First-principles data

1. δ-WN (P$\bar{6}$m2, hexagonal), (11$\bar{2}$0) face, 10.0 Å thick: r²SCAN+rVV10 WF 4.58 eV; vs expt.: WN (phase not stated): work function = 5 eV
2. tungsten aluminum nitride (WAlN$_2$) (P3m1, trigonal), (11$\bar{2}$0) face, 9.0 Å thick: PBE WF 3.64 eV
3. MoW$_2$Ge$_2$Si$_4$ (Imm2, orthorhombic), (010) face, 4.9 Å thick: PBE WF 4.73 eV
4. chromium tantalum nitride (CrTaN$_2$) (Cm, monoclinic), (010) face, 4.1 Å thick: LDA (remark: not the ground state) WF 3.73 eV
5. MnFe2Ni3 (P2/m), (001) surface, 6.1 Å film: PBEsol WF 5.00 eV
6. platinum nickel germanide (PtNiGe$_2$) (Pmn2$_1$, orthorhombic), (010) face, 16.7 Å thick: PBE WF 4.63 eV
7. Ta3Cu (Pm-3m), (111) surface, 7.0 Å film: PBEsol WF 4.73 eV
8. intermetallic VIr$_3$ (Pm$\bar{3}$m, cubic), (111) face, 8.8 Å thick: PBEsol WF 5.45 eV
9. sodium aluminum silicide (NaAlSi) (P4/nmm, tetragonal), (100) face, 16.4 Å thick: PBEsol WF 3.40 eV
10. Ni3In2Sb2 (C2/m), (001) surface, 15.4 Å film: PBE WF 4.39 eV
11. BaCu2As2, (101) film, about 8 Å thick (on the ordered crystal's own axes), with P for the outermost As: LDA WF 4.54 eV
12. IrSn4 (Ccce), (110) surface, 8.4 Å film: PBE WF 4.18 eV
13. palladium sulfide (Pd$_4$S) (P$\bar{4}$2$_1$c, tetragonal), (100) face, 7.8 Å thick: PBE WF 4.93 eV
14. tantalum nickel silicide (TaNiSi$_2$) (Pmn2$_1$, orthorhombic), (100) face, 8.2 Å thick: PBEsol WF 4.37 eV
15. MnP-type CoP, (100) face, 5.0 Å thick: vdW-DF2 WF 5.09 eV
16. Fe2SeS, sheet: r2SCAN (remark: doubtful) WF 4.69 eV
17. ordered NiP$_{0.5}$As$_{0.5}$ (P$\bar{6}$m2, hexagonal), (11$\bar{2}$0) face, 7.0 Å thick: PBE WF 4.87 eV
18. vanadium molybdenum nitride (VMoN$_2$) (P$\bar{3}$m1, trigonal), (10$\bar{1}$0) face, 9.6 Å thick: PBE WF 4.31 eV
19. intermetallic Mn$_4$Cu (R$\bar{3}$m, rhombohedral), (10$\bar{1}$1) face, 6.4 Å thick: PBE (remark: doubtful) WF 4.17 eV
20. NiRuGeSi (P2$_1$, monoclinic), (001) face, 4.7 Å thick: PBE WF 4.66 eV
21. intermetallic ZrTi$_2$ (P6/mmm, hexagonal), (10$\bar{1}$0) face, 12.1 Å thick: PBEsol WF 3.60 eV
22. intermetallic PdAuSn$_8$ (C222, orthorhombic), (010) face, 17.3 Å thick: r²SCAN+rVV10 WF 4.14 eV
23. strontium cobalt nickel arsenide (SrCoNiAs$_2$) (I$\bar{4}$m2, tetragonal), (100) face, 8.1 Å thick: PBE WF 3.88 eV
24. AuLiGa (F-43m), (110) surface, 10.6 Å film: PBEsol WF 3.51 eV
25. Sn$_3$SSe$_3$Te$_2$, 2D sheet: PBEsol+D3(BJ) (remark: doubtful) WF 5.56 eV
26. NbPS (Immm, orthorhombic), (001) face, 11.9 Å thick: PBEsol WF 5.08 eV
27. full-Heusler SnTiRu$_2$, (110) face, 6.6 Å thick: r2SCAN WF 4.35 eV
28. hafnium molybdenum nitride (HfMoN$_2$) (P$\bar{6}$m2, hexagonal), (11$\bar{2}$0) face, 8.9 Å thick: PBEsol WF 3.96 eV
29. MoReS4 (Cc), sheet, 2 layers: r²SCAN+D3(BJ) WF 4.46 eV
30. intermetallic PdNiAlBi (Pmn2$_1$, orthorhombic), (100) face, 4.2 Å thick: PBE WF 4.29 eV
31. intermetallic Ag$_3$Pt (Pm$\bar{3}$m, cubic), (111) face, 9.3 Å thick: PBEsol WF 4.94 eV
32. strontium zinc aluminum silicide (SrZnAlSi$_2$) (P3m1, trigonal), (11$\bar{2}$0) face, 4.2 Å thick: PBE+D4 WF 4.14 eV